According to LAK on r2SCAN geometries, an In atom (bonded to 6 O; 2.86 Å from the defect) at interstitial H (charge +1; as a hydroxyl; nearest metals Ga at 2.4 Å, Zn at 2.5 Å, Ga at 2.5 Å, Ga at 2.8 Å and In at 2.9 Å) in In-Ga-Zn oxide (amorphous, 2:2:1 metal atomic ratio) (remark: such values missed their lab check, which had only other elements; a learned potential made the glass; includes a lasting rearrangement of the glass) has a C_Q(¹¹⁵In) of 214 MHz.

At the LAK on r2SCAN geometries level, an In atom (bonded to 6 O at 2.12 to 2.51 Å) in In-Ga-Zn oxide (amorphous, 1:1:4 metal atomic ratio) (defect-free, quenched sample 2) (remark: such values missed their lab check, which had only other elements; a learned potential made the glass) shows a C_Q(¹¹⁵In) of 256 MHz.